- Ca3PuS4 in P4/mmm: r2SCAN meta-GGA formation energy from the elements -2.36 eV per atom
- Sc2NbGe2 in P4/mbm: r2SCAN meta-GGA formation energy from the elements -0.73 eV per atom
- Li2PuSbSe4 in P2/m: r2SCAN meta-GGA formation energy from the elements -1.23 eV per atom
- NPt2Sr6 in P21/c: r2SCAN meta-GGA formation energy from the elements -0.67 eV per atom
- Cl9Cs3Mn2Na in P-3m1: r2SCAN+U+rVV10 formation energy from the elements -1.94 eV per atom
- Ge2IrLa5N in Cmc21: r2SCAN meta-GGA formation energy from the elements -1.02 eV per atom
- Mg(NO3)2·6H2O in P21/c: r2SCAN+rVV10 formation energy from the elements -1.06 eV per atom [experiment: formation enthalpy = -2613.3 kJ/mol for Mg(NO3)2(H2O)6, or -1.0031 eV/atom (298 K)]
- MgNiYZn in F-43m: r2SCAN meta-GGA formation energy from the elements -0.24 eV per atom